Simulation summary

Task: estimate the DFT (PBEsol) result for polar orthorhombic (Pca21) ZrO2 with Mg on 3.12% of the cation sites, compensating vacancies on 1.56% of the O sites and uncompensated vacancies on 1.56% of the O sites (stress-free, one quasi-random Zr31MgO62 cell) (remark: not checked against measurements).
Answer: Hill average of the bulk modulus, K_H 199 GPa and VRH shear modulus 94 GPa